rev-vdW-DF2 run on atomic F adsorbed on Al-terminated θ-CuAl2(001) precovered with 10.9 F per nm², A = 1.46 nm² (remark: the surface itself rearranges; the layer has a lower arrangement that the search missed; the search may have missed a lower arrangement of the layer; may include a further rebuilding of the surface) finished: work function change upon adsorption, ΔΦ = -0.61 eV, maximum harmonic vibrational wavenumber of the adsorbate = 430 1/cm
r2SCAN ΔSCF on r2SCAN+rVV10 geometries run on bare Pt(111) surface, Cl atom (in Cl3Hf; bonded to Hf, and to Pt of the surface) of the adsorbed product of the step HfCl4 → HfCl3* + Cl*, surface concentration Γ = 0.94 nm⁻² (remark: its lab check passed, but had no case like this; the program warned about the relaxation's electronic state; the product may have lower forms) finished: Cl 2p3/2 core-level binding energy (CLBE, Fermi-level reference, aligned to one measured peak) = 197.97 eV
B3LYP-D4/C-PCM run on second transition state in the aqueous cleavage of the Si-Si bond of Si(OSiH3)(SiH3)2-SiH3 (a cluster model of silicon under its native oxide) by OH⁻, 3 further explicit waters, etchant at 1 mol/L, associative path; at this point: Si-Si breaks finished: Si(central)–Si(leaving) bond length = 2.737 angstrom, imaginary-mode frequency νi (magnitude) = 105 1/cm
r2SCAN with spin–orbit coupling + Boltzmann transport with a constant mean free path run on C49 HfSi2 (Cmcm), r2SCAN structure, axes c < a < b (remark: the same calculation in r2SCAN missed its lab check; so anisotropic that a polycrystal's value can lie far from the mean) finished: ordinary RH at 295 K (H ∥ a, low-field limit, negative if electron-like) = -20.8 ×10⁻¹⁰ m³/C, 295 K ordinary Hall coeff. (low field, B along b, − for electrons, + for holes) = -6.69 ×10⁻¹⁰ m³/C, initial slope dρ_H/dB of the ordinary Hall resistivity at 295 K for B ∥ c (negative if electron-like) = -22.3 ×10⁻¹⁰ m³/C, ordinary Hall coefficient R0 in the weak-field limit at 295 K, averaged over directions (negative for electron-like carriers) = -16.6 ×10⁻¹⁰ m³/C